Simulation summary

Compound, Symmetry, System, Theory, Change of the net moment by a vacancy [μB]
Ti₆Al₂C₅, R3̄m, neutral V(Al), r2SCAN meta-GGA, 1.3
CuCd₃InS₅, P1, neutral V(Cu), r2SCAN meta-GGA, 0.00
Ba3Ca2As2Te2, R-3m, neutral Te vacancy, r2SCAN+rVV10, 0.99
Ca₂Rh₂In, Immm, neutral V(Ca), r2SCAN meta-GGA, 0.00
AcCdAsSe, Pmmn, neutral V(Se), r2SCAN+rVV10, 0.00
Bi₄Co₆O₁₉, I23, neutral V(O), r2SCAN meta-GGA, -1.98
stannous tungstate (SnWO₄), Pnna, neutral V(Sn), r2SCAN meta-GGA, 0.00
Sr₂PaN₃, Fddd, neutral V(N), r2SCAN meta-GGA, 0.00
Sr3SnSeS3, Cm, neutral Se vacancy, r2SCAN meta-GGA, 0.00
SrSn, Cmcm, neutral V(Sr), r2SCAN meta-GGA, 0.00
InSiAsO₆, P3̄1c, neutral V(O), r2SCAN meta-GGA, 0.00
β-cobalt aluminide, -, neutral V(Co), r2SCAN meta-GGA, 1.66
MnFeSi, Pnma, neutral V(Fe), r2SCAN meta-GGA, -2.28
AlCr₂N₃, P3̄m1, neutral V(N), r2SCAN+rVV10, 1
CuIn₅Se₄S₄, F4̄3m, neutral V(In), r2SCAN+rVV10, 2.92
ScTi₅N₃, Imma, neutral V(N), r2SCAN meta-GGA, 0.00
silver chromium diselenide (AgCrSe₂), R3m, neutral V(Ag), r2SCAN+rVV10, 0.23
Ti₃O₃N₂, Cmcm, neutral V(Ti), r2SCAN meta-GGA, 0.00
SrSnTe2, P-3m1, neutral Sr vacancy, r2SCAN meta-GGA, 0.00
Zr₃Cu₂P₄, R3̄m, neutral V(Cu), r2SCAN meta-GGA, 0.00